{"compound": "MnFe2Ni3", "space_group": "P2/m", "method": "MEAM (force field)", "remark": "without LO-TO splitting", "highest zone-center phonon [cm⁻¹]": 274}
{"compound": "Mg2LaTaO6", "space_group": "P2_1/c, monoclinic", "method": "DFT-r2SCAN", "remark": "doubtful", "electron effective mass [electron masses]": 1.64}